Calculated properties

GaInScLu2N5 (space group Imm2, #44) was studied in hybrid DFT (HSE06), where its calculated density equals 8.937 g/cc, its average nearest-neighbour interatomic distance equals 2.236 Å, its lattice parameter a equals 3.243 Å, its unit cell dimension b equals 4.646 Å, its lattice parameter c equals 16.02 Å and its average distance from Sc to its 6 nearest neighbors equals 2.280 Å.